DFT-r2SCAN run on LaPt₂Si₂Y (P3̄m1) finished: elastic constant (C11) = 206 GPa, elastic constant (C12) = 121 GPa, elastic constant (C13) = 84.1 GPa, elastic constant (C33) = 122 GPa, elastic constant (C44) = 43.0 GPa, elastic constant (C14) = 4.0 GPa